r²SCAN run on BaIr in P63/mmc finished: Ba 5p PDOS per atom integrated over occupied states = 6.0, centroid of the occupied Ba 5p PDOS (EF = 0) = -13.51 eV, Ir 5d PDOS per atom integrated over occupied states = 8.3, centroid of the occupied Ir 5d PDOS (EF = 0) = -2.26 eV
r²SCAN run on Fe2RhAl4 in P2/m finished: largest spin magnetic moment in an atom-centered sphere = 2.08 μB
r²SCAN run on CrRh3Ti4 in P4/mmm finished: density of states at the Fermi level = 0.79 per eV per atom
r²SCAN+rVV10 run on C7H15B10N in P-1 finished: V/N = 8.8 Å³/atom
r²SCAN with spin–orbit coupling run on BrCl2Li6N in C2/m finished: band gap Eg including spin-orbit coupling (r2SCAN) = 3.03 eV
r²SCAN run on Cu2Mg3Y2 in C2/m finished: hyperbolic bandwidth = 0.00 eV, interband ε2 averaged over 800–2500 nm = 42
r²SCAN run on Cu2HgS4Sn in I-42m finished: solar absorptance at zero transmittance = 71 %, visible transmittance T_vis at a film thickness of 10 nm = 59 %, hyperbolic bandwidth = 0.00 eV, interband ε2 averaged over 800–2500 nm = 3.9
r²SCAN+rVV10 run on RbSe2Y in R-3m finished: effective mass of holes in the a–b plane = 0.52 m_e, c-axis hole mass mh,c = 3.5 m_e
r²SCAN run on Al2ScTi in P4/mmm finished: interband ε2 averaged over 800–2500 nm = 31
r²SCAN+rVV10 shifted to the HSE06 gap run on BrHfI5Tl2 in I4mm finished: ordinary index no at 589 nm (E ⊥ c) = 2.46, refractive index along the c axis at 589 nm = 2.45
r²SCAN+rVV10 run on CsNpSe2 in P63/mmc finished: in-plane (ab) electron effective mass = 0.40 m_e, electron effective mass along c = 0.59 m_e
r²SCAN run on CoFe3 in Imma finished: bare plasma frequency ωpl = 6.13 eV, rms band velocity at the Fermi level = 7.15 ×10⁵ m/s, λ × ρ0 = 11.0 ×10⁻¹⁶ Ω m², ħω_p,min = 6.06 eV, maximum plasma frequency = 6.24 eV, ρ0λ along the best axis = 9.83 ×10⁻¹⁶ Ω m²
r²SCAN run on PtRhV in Cmcm finished: small-sphere absorption in water over the 400–700 nm range = 7.5 μm²/μm³, small-sphere absorption in water over the 700–1350 nm range = 2.7 μm²/μm³
HSE06 run on BeF3Tl in Pnma finished: computed band gap = 5.75 eV
r²SCAN run on CrB-type tantalum monoboride finished: imaginary part of the dielectric constant due to interband transitions at 3 eV = 12, imaginary part of the dielectric constant due to interband transitions at 5 eV = 13
r²SCAN run on AuGa8 in I4/mmm finished: small-sphere absorption in water over the 400–700 nm range = 3.0 μm²/μm³, small-sphere absorption in water over the 700–1350 nm range = 0.82 μm²/μm³
r²SCAN run on La2O6PdRh in C2/m finished: conduction-band effective mass at 14° from the normal to the (001) plane = 7.2 m_e, effective mass of electrons along the crystallographic b axis = 8.2 m_e, me* (14° from [100]) = 25 m_e
r²SCAN run on AgAl2Ba in Cmcm finished: Vzz(Al) = 1.57 ×10²¹ V/m², EFG asymmetry parameter η at the Al site = 0.41, Al quadrupolar coupling constant CQ (absolute value) = 5.56 MHz, highest-frequency Al NQR line = 1.62 MHz
r²SCAN run on MgCuAl in Cmcm finished: E_form = -0.16 eV/atom
r²SCAN run on Ge2LaNi2 in I4/mmm finished: imaginary part of the dielectric constant due to interband transitions at 0.5 eV = 45, imaginary part of the dielectric constant due to interband transitions at 0.75 eV = 23, imaginary part of the dielectric constant due to interband transitions at 1 eV = 14, imaginary part of the dielectric constant due to interband transitions at 1.25 eV = 11, imaginary part of the dielectric constant due to interband transitions at 1.5 eV = 9.2, imaginary part of the dielectric constant due to interband transitions at 2 eV = 12
r²SCAN run on Bi3O7V in P-1 finished: E_form = -1.77 eV/atom
r²SCAN run on CaMgYZn in P4mm finished: Ca 3d contribution to N(EF) in states per eV per Ca atom = 0.64, Y 4d contribution to N(EF) in states per eV per Y atom = 1.01, Zn 3d contribution to N(EF) in states per eV per Zn atom = 0.010
HSE06 run on CaO3Pt in R-3 finished: computed band gap = 3.43 eV
r²SCAN+rVV10 run on BaBi in C2/m finished: L* value = 68, CIELAB a* = 1, b* coordinate in CIELAB colour space = -3, colour coordinate C* (CIELAB) = 4